DFT results

Formula; Space group; System; Method; Result
monoclinic Ti8C4N3; C2/m, No. 12; -; r2SCAN; "interband contribution to ε2 at 3 eV 12; interband contribution to ε2 at 5 eV 11"
hexagonal vanadium selenide (VSe); P6_3/mmc, No. 194; -; HSE06; calculated band gap 2.69 eV
orthorhombic Ir-Ga compound IrGa2; Cmcm, No. 63; 193Ir Mössbauer parameters; r2SCAN; ⟨δ⟩ relative to Ir metal -0.21 mm/s
tetragonal cesium actinium molybdenum oxide (CsAcMo2O7); P4/mmm, No. 123; -; r2SCAN+U; net magnetization 0.00 μB/atom
monoclinic SnP4O12; C2/c, No. 15; -; r2SCAN; "pressure coefficient of the band gap dE_g/dP 72.3 meV/GPa; calculated volume deformation potential of the band gap aV -2.48 eV; calculated V(∂Eg^dir/∂V) -2.31 eV; inverse volume compressibility 34.2 GPa"
monoclinic europium niobium vanadium oxide (Eu2NbVO6); P2_1/c, No. 14; -; r2SCAN+U; calculated band gap 0.11 eV
Hf2TiNiCu2Al3; Amm2; -; r2SCAN; ΔEf -0.50 eV atom⁻¹
YFePt6; P4/mmm; -; r2SCAN; "avg. Bader charge (Y) 1.79 e; avg. Bader charge (Fe) 1.07 e; avg. Bader charge (Pt) -0.48 e"
orthorhombic gallium tin selenide (Ga2SnSe4); Cccm, No. 66; -; r2SCAN+rVV10 shifted to the HSE06 gap; "calculated optical absorption onset relative to Eg 0.11 eV; energy at which direct absorption first reaches 10 per micrometre 2.66 eV; direct-transition absorption coefficient α(589 nm) 0.00 per μm; η_max of an ideal 0.5 μm thick solar cell (direct transitions only) 18.6 %"
cubic Mg-Ti-Ni-Zn compound MgTiNiZn; F-43m, No. 216; -; r2SCAN; cell volume per atom 14.4 Å^3/atom
orthorhombic Ho-In compound Ho3In5; Cmcm, No. 63; -; r2SCAN; "real part ε1 of the complex permittivity for 633 nm light -3.1; imaginary part of the dielectric constant at a wavelength of 633 nm 21"
hexagonal Sc4SiC2Sb; P-6m2, No. 187; -; r2SCAN; "avg. Bader charge (Sc) 1.66 e; avg. Bader charge (Si) -1.27 e; avg. Bader charge (C) -2.21 e; avg. Bader charge (Sb) -0.97 e"
rhombohedral KSbTe2S6; R3, No. 146; -; r2SCAN+rVV10; "hole effective mass in the ab plane 1.1 m₀; effective mass of holes in the c direction 2.0 m₀"
trigonal lithium actinium bismuth hydride (LiAcBiH); P3m1, No. 156; -; r2SCAN; "electric field gradient (EFG) Vzz at bismuth nuclei 3.92 ×10²¹ V/m²; EFG asymmetry parameter η at the Bi site 0.00; Bi quadrupolar coupling magnitude 40.0 MHz; highest ν_NQR(Bi) 6.67 MHz; electric field gradient (EFG) Vzz at hydrogen nuclei -0.045 ×10²¹ V/m²; EFG asymmetry parameter η at the H site 0.00"
monoclinic barium tin phosphide (Ba3Sn2P4); P2_1/c, No. 14; -; r2SCAN+rVV10; "valence-band hole effective mass at an angle of 18° to a 1.1 m₀; hole mass along the b-axis 1.5 m₀; hole eff. mass (18° from ab-plane normal) 2.2 m₀"
La2Mn2Se5; Ima2; -; r2SCAN+rVV10 shifted to the HSE06 gap; "RI (long-wavelength limit) 2.70; clamped-ion dielectric permittivity ε(∞) 7.26; refractive index n (λ = 589 nm) 3.10; zero-frequency electronic birefringence Δn(0) 0.094; optical birefringence at 589 nm 0.226; energy at which direct absorption first reaches 1 per micrometre 1.97 eV"
orthorhombic tantalum nickel boride (TaNiB2); Pnma, No. 62; -; r2SCAN; "plasma frequency ωp 3.10 eV; rms band velocity at the Fermi level 4.19 ×10⁵ m/s; ρ0 × λ 22.4 ×10⁻¹⁶ Ω m²; minimum plasma frequency 1.97 eV; highest plasma frequency ωp in any direction 3.90 eV; ρλ along the most favorable axis 14.9 ×10⁻¹⁶ Ω m²"
triclinic C11H19NO; P-1, No. 2; -; r2SCAN+rVV10; "per-atom electron population of the occupied N(2p) states 3.7; DOS-weighted average of E − E_VBM over occupied N 2p states -5.75 eV"
monoclinic potassium cerium zirconium selenide (K3Ce2ZrSe6); C2/m, No. 12; -; r2SCAN+rVV10 shifted to the HSE06 gap; "index of refraction along b at a wavelength of 589 nm 2.01; RI at 589 nm (36° from the c axis) 2.33; n (λ = 589 nm, E at 18° to a) 2.46"
NaTlP2O6; C2/c; -; r2SCAN shifted to the HSE06 gap; "RI at 589 nm (19° from the c axis) 1.71; index of refraction along b at a wavelength of 589 nm 1.72; n (λ = 589 nm, E at 22° to a) 1.74"
orthorhombic lithium europium arsenide (LiEuAs); Pnma, No. 62; -; r2SCAN; "second-order elastic constant C44 45.5 GPa; second-order elastic constant C55 33.6 GPa; second-order elastic constant C66 45.4 GPa"
orthorhombic Ti-Ta-Ru compound TiTa14Ru; Cmmm, No. 65; 99Ru Mössbauer parameters; r2SCAN; "ruthenium isomer shift referenced to metallic ruthenium 0.04 mm/s; Mössbauer quadrupole coupling of ruthenium 0.07 mm/s; electric field gradient (EFG) Vzz at ruthenium nuclei 0.86 ×10²¹ V/m²; EFG asymmetry parameter η at the Ru site 0.54"
monoclinic Au3Rb6ICl2; C2/m, No. 12; -; r2SCAN+rVV10; ΔEf -1.10 eV atom⁻¹
orthorhombic titanium tantalum silicide (TiTa2Si); Cmcm, No. 63; -; r2SCAN; "R at λ = 450 nm 51 %; R at λ = 550 nm 54 %; R at λ = 633 nm 54 %; R at λ = 650 nm 54 %"